Calculated properties

Si<sub>2</sub>CN<sub>4</sub> (silicon carbodiimide nitride) in Aea2, no. 41, ruthenium interstitial / r2SCAN with HSE06 band edges (remark: a lower state may be missing; such peaks were too low in GaN) / emission peak if radiative (electron capture at charge +1): 2.33 eV
ordered Mg<sub>0.25</sub>Zn<sub>0.75</sub>Se in P-43m, no. 215, tungsten substituting for zinc, alloy with an ordered atomic arrangement / r2SCAN with HSE06 band edges (remark: such peaks were too low in GaN) / emission peak if radiative (hole capture at charge +1): 0.92 eV
ordered In<sub>0.25</sub>Al<sub>0.75</sub>P in P-43m, no. 215, bismuth substituting for phosphorus, alloy with an ordered atomic arrangement / r2SCAN with HSE06 band edges (remark: such peaks were too low in GaN) / emission peak if radiative (electron capture at charge +1): 1.76 eV
cassiterite (stannic oxide), silicon substituting for oxygen / r2SCAN with HSE06 band edges (remark: an unsure finite-size correction; a charge may not be stable; such peaks were too low in GaN) / emission peak if radiative (electron capture at charge +5): 1.06 eV
fluorite calcium difluoride, cobalt interstitial / r2SCAN with HSE06 band edges (remark: a lower state may be missing; an unsure finite-size correction; such peaks were too low in GaN) / emission peak if radiative (hole capture at charge +1): 3.23 eV
zircon-type ZrSiO<sub>4</sub>, niobium substituting for zirconium / r2SCAN with HSE06 band edges (remark: such peaks were too low in GaN; this method missed its lab check on levels) / emission peak if radiative (hole capture at charge 0): 3.21 eV
ordered In<sub>0.25</sub>Al<sub>0.75</sub>As in P-43m, no. 215, cobalt substituting for aluminum, alloy with an ordered atomic arrangement / r2SCAN with HSE06 band edges (remark: such peaks were too low in GaN; this method missed its lab check on levels) / emission peak if radiative (electron capture at charge 0): 1.40 eV
B-Ta2O5 in C2/c, Pd on Ta's site / r2SCAN with HSE06 band edges (remark: such peaks were too low in GaN) / emission peak if radiative (hole capture at charge -2): 1.77 eV